DFT results

One impact of a neutral 25 eV Ne atom on Cl-passivated 2×1 Si(100) surface with each dimer atom capped by a single Cl (impinging along the normal, aimed 0.1 Å from the highest Si, with the line 0.75 Å from an Cl atom 1.9 Å over the top and 0.10 Å from an Si atom in the top level, surface at 0 K) was studied in r2SCAN molecular dynamics (remark: not checked against measurements; one trajectory, not a mean), where its kinetic energy of the reflected Ne equals 1.05 eV, its share of its energy that the reflected Ne keeps equals 4.2 %, its exit angle of the reflected Ne (from the normal) equals 18 degrees and its scattering angle of the reflected Ne (from its incident direction) equals 162 degrees.